ScAl₂SbTe₆ (Pm, No. 6); r2SCAN+D3; heat of formation -0.62 eV/atom
intermetallic LuCuSn (F4̄3m, No. 216), no spin; DFT-PBE; heat of formation -0.54 eV/atom
KSc₂InSe₄ (potassium scandium indium selenide) (P6̄m2, No. 187); r2SCAN+rVV10; heat of formation -1.62 eV/atom
CrTeI (I4₁md, No. 109); r2SCAN+rVV10; heat of formation -0.54 eV/atom
Li2Y2Co15 (C2/m); DFT-r2SCAN; heat of formation -0.03 eV/atom
Sr(OH)₂·H₂O (Cm, No. 8); r2SCAN+rVV10; heat of formation -1.65 eV/atom [lab value: Sr(OH)2(H2O) (Pmc21): formation enthalpy -302.3 kcal/mol (298 K)]
manganese tungsten oxide (C2/m, No. 12); r2SCAN+rVV10; heat of formation -2.23 eV/atom [lab value: MnWO4 (huebnerite, P2/c): formation enthalpy -2.255 eV/atom (298 K)]
Mn₂VO₆ (manganese vanadium oxide) (P4₂/mnm, No. 136); B3LYP; heat of formation -2.13 eV/atom
Zn₃BeSe₄ (zinc beryllium selenide) (P4̄3m, No. 215); DFT-HSE06; heat of formation -0.87 eV/atom
cubic caesium silver bismuth chloride; DFT-PBE; heat of formation -1.39 eV/atom
TiV₄SiSb₂ (I4/mcm, No. 140); DFT-r2SCAN; heat of formation -0.35 eV/atom
lithium metaborate (R3̄m, No. 166); r2SCANh; heat of formation -2.32 eV/atom [lab value: LiBO2 (monoclinic, P21/c): formation enthalpy -1019.2 kJ/mol (298 K)]
NaAgMnI₄ (sodium silver manganese iodide) (I4̄, No. 82); r2SCAN+rVV10; heat of formation -0.78 eV/atom
europium pyrosilicate (C2/m, No. 12); DFT-r2SCAN; heat of formation -3.15 eV/atom
Rb₂LiRhBr₆ (rubidium lithium rhodium bromide) (Fm3̄m, No. 225); r2SCAN+rVV10; heat of formation -1.35 eV/atom
Rb₂MgNiF₆ (rubidium magnesium nickel fluoride) (P4/mmm, No. 123); r2SCAN+U; heat of formation -3.10 eV/atom
BeMnSiO₄ (Cc, No. 9); r2SCAN+U; heat of formation -2.79 eV/atom
HfSnO3 (R3m); DFT-r2SCAN; heat of formation -2.70 eV/atom
copper aluminium disulphide (P3m1, No. 156); DFT-r2SCAN; heat of formation -0.83 eV/atom
Zr3Pt (Pm-3n); DFT-PBE; heat of formation -0.57 eV/atom
Sc₂Pt₂Ge (scandium platinum germanide) (P4/mbm, No. 127); DFT-r2SCAN; heat of formation -1.04 eV/atom
intermetallic ScAl (Cmcm, No. 63); DFT-r2SCAN; heat of formation -0.44 eV/atom
KFeN (potassium iron nitride) (P4/nmm, No. 129); r2SCAN+rVV10; heat of formation -0.05 eV/atom
Ag₂FeO₃ (silver iron oxide) (C2/m, No. 12); r2SCAN+U; heat of formation -0.81 eV/atom